First-principles data

We ran r2SCAN meta-GGA on alpha-sodium aluminate in R-3m and found that its mass density is 3.62 g/cm³, its ΔE vs. competing phases is 29 meV atom⁻¹ and its E_coh per atom is 5.37 eV/atom. As measured, it has a density of 3.61 g/cm³ (α-NaFeO2 type, high-pressure form, synthesised at 110 kbar and 900 C).
When tetragonal Ge16 Ni47 Rh1 in I4/mmm is calculated with r2SCAN meta-GGA, the mass density is 9.41 g/cm³, the ΔE vs. competing phases is 6 meV atom⁻¹, the E_coh per atom is 4.71 eV/atom and the density of states at the Fermi energy is 0.49 per eV per atom.
We ran r²SCAN+D4 on trigonal Bi4 Pt3 Te2 in P31m and found that its mass density is 11.69 g/cm³, its ΔE vs. competing phases is 26 meV atom⁻¹ and its density of states at the Fermi energy is 0.38 per eV per atom.
When rhombohedral La2 Mg1 Mn1 O6 in R-3 is calculated with r²SCAN+U, the mass density is 6.45 g/cm³ and the ΔE vs. competing phases is -76 meV atom⁻¹.
When GdNiO3 in Pnma is calculated with r²SCAN+U, the mass density is 8.08 g/cm³ and the ΔE vs. competing phases is -23 meV atom⁻¹.
When tetragonal As2 Ca2 Mg2 O1 in I4/mmm is calculated with r²SCAN+rVV10, the mass density is 3.72 g/cm³, the ΔE vs. competing phases is 6 meV atom⁻¹ and the E_coh per atom is 4.20 eV/atom.
We ran r2SCAN meta-GGA on β-silicon nitride and found that its mass density is 3.20 g/cm³ and its E_coh per atom is 6.02 eV/atom. Experiment gives Si3N4 (P63/m) a density of 3.2 g/cm³ (β, whisker). Experiment gives Si3N4 (α, P31c) a cohesive energy of 3993.2 kJ/mol.
When orthorhombic Er7 Ni2 Te2 in Imm2 is calculated with r²SCAN+rVV10, the mass density is 9.29 g/cm³, the ΔE vs. competing phases is -6 meV atom⁻¹ and the density of states at the Fermi energy is 0.68 per eV per atom.
We ran r²SCAN+D4 on Tb3NS3 in Pnma and found that its mass density is 6.64 g/cm³ and its ΔE vs. competing phases is 1 meV atom⁻¹.
When Tc5Co6Al in Cmmm is calculated with r2SCAN meta-GGA, the mass density is 9.46 g/cm³, the ΔE vs. competing phases is 168 meV atom⁻¹, the E_coh per atom is 5.22 eV/atom and the density of states at the Fermi energy is 0.78 per eV per atom.
We ran r2SCAN meta-GGA on triclinic Ge7 P10 Sr1 in P1 and found that its mass density is 3.82 g/cm³, its ΔE vs. competing phases is 43 meV atom⁻¹ and its E_coh per atom is 3.65 eV/atom.
We ran r2SCAN meta-GGA on hexagonal Li4 Si1 Zn1 in P6/mmm and found that its mass density is 2.38 g/cm³, its ΔE vs. competing phases is 35 meV atom⁻¹, its E_coh per atom is 2.30 eV/atom and its density of states at the Fermi energy is 0.16 per eV per atom.